Simulation summary

PBEsol predicts that a neutral vacancy on the Pt sublattice in Bi2Pt [P-3m1] (27-atom cell, Bi-rich) has a formation enthalpy of 0.5 eV.
PBEsol predicts that TlRbO [C2/m] has a volume of 25 Å³/atom.
r²SCAN+SOC gives neutral interstitial Cu in CuAu5Ca6 [Cmmm] (36-atom cell) a density of electronic states g(E) within roughly 0.4 eV on either side of the Fermi level of 0.543 states/eV per atom.
PBEsol+DMFT gives a neutral Sn vacancy in CrPd6Sn [P4/mmm] (32-atom cell) a maximum long-time d-shell magnetic moment in the paramagnetic phase of 4.272 μ_B and a max. d-shell μ_inst of 4.372 μ_B.
HSE06 gives the (10-11) surface of Ta2W3 [R-3m] (15.0 Å film) a work function of 3.5 eV.
r²SCAN+D3(BJ) gives a (110) slab of MoLuRa2O6 [Fm-3m] (5.9 Å film) a work function of 3.1 eV.
HSE06 predicts that Fe on the Mg site in InLa2MgN [P4/mmm] (1 in 6) has a substitutional energy of 0.7 eV.
PBEsol predicts that Zr3Se [I-4] has a density of electronic states g(E) within roughly 0.4 eV on either side of the Fermi level of 0.820 states/eV per atom.
PBEsol gives Au substituting for Zn (8-fold site) in Ca4Zn3Sn [R-3m] (1 in 12) a density of electronic states g(E) within roughly 0.4 eV on either side of the Fermi level of 0.590 states/eV per atom.
HSE06 gives the (110) surface of Sc4GeO8 [C2/m] (8.9 Å film) a theoretical VBM–CBM gap of 4.9 eV.
SCAN predicts that BaSiTe3 [P-1] (remark: doubtful: it includes the strain energy of another functional's geometry) has a formation energy per atom of -0.8 eV atom⁻¹.
r²SCAN0 gives a neutral Y vacancy in K2YScTe4 [P2/m] (32-atom cell) a theoretical energy of the lowest unoccupied state relative to the highest occupied state of 0.000 eV and a maximum local spin moment of 0.124 μ_B.